Calculated properties

Mo₄STe₇ (P3m1, No. 156), -3% [0001] uniaxial strain, lateral dimensions fixed by r2SCAN+rVV10 => strain energy E_s 3.771 meV atom⁻¹, uniaxial stress (+ tensile, − compressive) -1.788 GPa